formula & space group & functional & result \\
\hline
Sc$_5$Cu$_4$Al & P4/mmm & PET-MAD-S 1.6 (machine-learned potential) & polycrystalline shear modulus in the Voigt-Reuss-Hill approximation 44.28 GPa; E$_{Hill}$ 112.5 GPa; C11 132.8 GPa; C12 54.02 GPa; C13 59.34 GPa; C33 124.2 GPa \\
Au$_4$Mg$_2$SiGeS$_6$Se$_2$ & Cm & PET-MAD-S 1.6 (machine-learned potential) & polycrystalline shear modulus in the Voigt-Reuss-Hill approximation 16.92 GPa; E$_{Hill}$ 44.78 GPa; highest Γ-point phonon frequency of the simulation cell 490.4 1/cm; Au$_2$MgSiS$_3$Se–Au$_2$MgGeS$_3$Se mixing energy (Cm endmembers as reference) 0.912 meV per atom; Poisson's ratio from the Hill-averaged bulk and shear moduli 0.323; polycrystalline longitudinal sound velocity 3.300 km s⁻¹ \\
ordered Sn$_{0.2}$Ge$_{0.4}$Si$_{0.4}$ & C2/m & MACE-MPA-0 (machine-learned potential) & polycrystalline shear modulus in the Voigt-Reuss-Hill approximation 32.20 GPa; E$_{Hill}$ 83.23 GPa; Poisson's ratio from the Hill-averaged bulk and shear moduli 0.292; empirically predicted hardness H$_V$ 4.862 GPa; polycrystalline longitudinal sound velocity 4.997 km s⁻¹; v$_t$ (polycrystal) 2.707 km s⁻¹ \\
In6P2As3Sb & P2/m & PET-MAD-S 1.6 (machine-learned potential) & polycrystalline shear modulus in the Voigt-Reuss-Hill approximation 31.63 GPa; E$_{Hill}$ 81.56 GPa; Poisson's ratio from the Hill-averaged bulk and shear moduli 0.289; polycrystalline longitudinal sound velocity 4.032 km s⁻¹; v$_t$ (polycrystal) 2.195 km s⁻¹; elastic Debye temperature θ$_D$ 255.8 K \\
Rb4Zn2PbSn & Amm2 & r2SCAN meta-GGA & polycrystalline shear modulus in the Voigt-Reuss-Hill approximation 6.33 GPa; E$_{Hill}$ 16.47 GPa; Poisson's ratio from the Hill-averaged bulk and shear moduli 0.300; polycrystalline longitudinal sound velocity 2.312 km s⁻¹; v$_t$ (polycrystal) 1.235 km s⁻¹; elastic Debye temperature θ$_D$ 120.2 K \\
Mg2LaZn2Sn2 & R-3m & MACE-MPA-0 (machine-learned potential) & polycrystalline shear modulus in the Voigt-Reuss-Hill approximation 10.71 GPa; E$_{Hill}$ 30.03 GPa; C11 72.93 GPa; C12 40.85 GPa; C13 35.98 GPa; C33 93.10 GPa \\
MgSc$_2$SnO$_6$ & P$\bar{3}$m1 & rigid-ion Morse (force field) & polycrystalline shear modulus in the Voigt-Reuss-Hill approximation 25.69 GPa; E$_{Hill}$ 72.97 GPa; C11 235.2 GPa; C12 162.2 GPa; C13 121.4 GPa; C33 156.5 GPa \\
Pt$_2$AuPd$_5$ & I4/mmm & EAM (force field) & polycrystalline shear modulus in the Voigt-Reuss-Hill approximation 53.65 GPa; E$_{Hill}$ 149.1 GPa; C11 319.4 GPa; C12 162.5 GPa; C13 201.3 GPa; C33 261.5 GPa \\